iridium (Fm3̄m, cubic), substrate-free layer, 1.09 nm thick, parallel to the (110) plane, 8 atomic layers, with 9.5 N atoms/nm² adsorbed in an ordered layer on the top face, 300 K, current along [1-10]; PBEsol on rescaled r2SCAN geometries (remark: not checked against measurements); ballistic conductance per width 20.5 G₀/nm; ballistic conductance per cross-sectional area 1.46 ×10¹⁵ S/m²; ratio to the bulk's ballistic conductance per area 0.715; ratio to the bulk's conductivity (at the same constant relaxation time) 0.467
6-atom W cluster on the TiN(111) surface terminated with a monolayer of O substituting for the next N layer, lowest heaped or upright form; r2SCAN+rVV10 (remark: an idealized termination); shortest W-W distance within the cluster 2.36 Å; shortest distance to a surface O atom 2.00 Å; net Bader charge on the cluster 3.03 e; net Hirshfeld spin moment on the cluster 0.0 μB; adhesion energy against the free cluster frozen in this shape (positive if bound) 9.80 eV